{"formula": "wurtzite aluminum nitride", "sg": "P6_3mc", "case": "pair made of Li on the Al site and Be on the Al site, charge -1, spin 1, about C1 symmetry, nucleus: Al with 4 N at 1.87 to 1.91 Å, 4.58 Å from the atom with the most spin", "xc": "DFT-HSE06", "remark": "the isotropic part lacks core polarization", "²⁷Al isotropic hyperfine coupling constant [MHz]": -13.0, "axial part b of the aluminum-27 hyperfine interaction (A∥ = A_iso + 2b) [MHz]": 0.49}